Simulation summary

| Compound | Symmetry | Case | Functional | Result |
|---|---|---|---|---|
| AgGaSe$_2$O$_8$ | #12 | uniaxial strain ∥ [001]: +3.6%, transverse dimensions constant | PBEsol | energy relative to the unstrained cell 2.298 meV/atom; uniaxial stress, positive in tension 1.852 GPa |
| BeCd4Te5 | I-4 | - | v2-sregTM | mean electron mass 0.12 m_e |